Simulation summary

ordered In0.5Ga1.5Se3 (P31) / r2SCAN+rVV10 / magnetic moment per atom 0.00 μ_B/atom
CO4Zn2 (Cmcm) / r2SCAN+rVV10 / magnetic moment per atom 0.00 μ_B/atom
BCTi2 (P-3m1) / r²SCAN / magnetic moment per atom 0.00 μ_B/atom
calcium copper oxide CaCuO2 (C2/m) / HSE / magnetic moment per atom 0.00 μ_B/atom
SrLaFeMoO6 (P21/m) / r2SCAN+U / magnetic moment per atom 0.00 μ_B/atom
scandium rhodium boride Sc3RhB2 (Cm) / r²SCAN / magnetic moment per atom 0.00 μ_B/atom
cobalt vanadium oxide Co2VO6 (P-31m) / r²SCAN / magnetic moment per atom 0.11 μ_B/atom
barium manganese scandium sulfide BaMnSc2S5 (Cmcm) / r²SCAN / magnetic moment per atom 0.00 μ_B/atom
pseudowollastonite-type BaGeO3 / r²SCAN / magnetic moment per atom 0.00 μ_B/atom
Nb3V2N6 (P63/mcm) / r²SCAN / magnetic moment per atom 0.10 μ_B/atom
AsCuSeTh (P21/c) / HSEsol / magnetic moment per atom 0.00 μ_B/atom
indium niobium sulfide In3NbS6 (Imm2) / r2SCAN+rVV10 / magnetic moment per atom 0.00 μ_B/atom
zinc-blende NV / r²SCAN / magnetic moment per atom 0.00 μ_B/atom
ruthenium tantalum oxide RuTa2O7 (C2/c) / r2SCAN+rVV10 / magnetic moment per atom 0.00 μ_B/atom
Cr2Sn2S5 (Pbcm) / r2SCAN+rVV10 / magnetic moment per atom 0.00 μ_B/atom
gallium tin oxide Ga2SnO3 (P-1) / r2SCAN+rVV10 / magnetic moment per atom 0.00 μ_B/atom
thallium molybdenum selenide Tl2MoSe4 (Pma2) / r²SCAN / magnetic moment per atom 0.00 μ_B/atom
calcium iron copper arsenide CaFeCuAs2 (I-4m2) / r²SCAN / magnetic moment per atom 0.00 μ_B/atom
manganese cobalt germanide Mn3Co2Ge5 (C2) / r²SCAN (remark: the magnetic order is undecided) / magnetic moment per atom 0.92 μ_B/atom
CrO4SeSn (R-3m) / r2SCAN+U+rVV10 (remark: the magnetic order is undecided) / magnetic moment per atom 0.43 μ_B/atom
indium molybdenum oxide InMoO3 (Pc) / r²SCAN / magnetic moment per atom 0.00 μ_B/atom
copper zinc oxide CuZn9O10 (P1) / r2SCAN+U+rVV10 / magnetic moment per atom 0.00 μ_B/atom
iron tungsten oxide Fe2W2O9 (Cmc21) / HSE / magnetic moment per atom 0.00 μ_B/atom
Ge3La2N4 (P-421m) / r²SCAN / magnetic moment per atom 0.00 μ_B/atom
calcium nickel oxide Ca4NiO5 (P-3m1) / r2SCAN+U (remark: the magnetic order is undecided) / magnetic moment per atom 0.20 μ_B/atom
Nb-In-Al compound NbIn5Al (P2/m) / r²SCAN / magnetic moment per atom 0.00 μ_B/atom
gold tin carbide Au7Sn2C (P42/mmc) / r²SCAN / magnetic moment per atom 0.00 μ_B/atom
sodium hafnium vanadium nitride Na2Hf4V3N9 (C2/m) / r²SCAN / magnetic moment per atom 0.00 μ_B/atom
calcium lanthanum molybdenum oxide CaLaMo2O7 (C2/c) / r2SCAN+U / magnetic moment per atom 0.27 μ_B/atom
GeNb2O5 (P-1) / r²SCAN / magnetic moment per atom 0.00 μ_B/atom
Ge3MoN4 (P-3m1) / r²SCAN / magnetic moment per atom 0.00 μ_B/atom
yttrium copper zirconium sulfide YCuZrS4 (Imma) / r²SCAN / magnetic moment per atom 0.00 μ_B/atom